{"compound": "SrFeBi2O6", "space_group": "R3", "system": "+2% [0001] uniaxial strain", "method": "HSE06", "largest spin moment on one atom [μB]": 4.182}
{"compound": "ScCr2AlO6", "space_group": "R3", "system": "+1.6% [0001] uniaxial strain", "method": "PBEsol", "largest spin moment on one atom [μB]": 2.805, "magnetocrystalline anisotropy (positive for an easy axis) [meV/atom]": -0.003, "magnetocrystalline anisotropy per volume (positive for an easy axis) [MJ/m³]": -0.053, "orbital moment of the most magnetic element [μB]": -0.028, "energy relative to the unstrained cell [meV/atom]": 1.705, "uniaxial stress, positive in tension [GPa]": 3.760}
{"compound": "manganese disulfide (MnS2)", "space_group": "P6_3mc", "system": "up-down-up-down spin configuration", "method": "r2SCAN+rVV10", "largest spin moment on one atom [μB]": 3.163, "energy relative to the parallel start [meV per Mn atom]": 2.209, "experimental value": "MnS2 (Pa-3): ordered moment = 5 μB (for Mn, 4.2 K)"}
{"compound": "CrBiSe2", "space_group": "R-3m", "system": "on the lattice of CrBiS2", "method": "HISS", "largest spin moment on one atom [μB]": 3.007}